First-principles data

neutral VV in zinc-blende SiC at a lattice strain of (+2, +2, +1.5)% was studied in ΔSCF r2SCAN with Berry-phase dipoles, where its Stark difference dipole along z equals -2.09 D.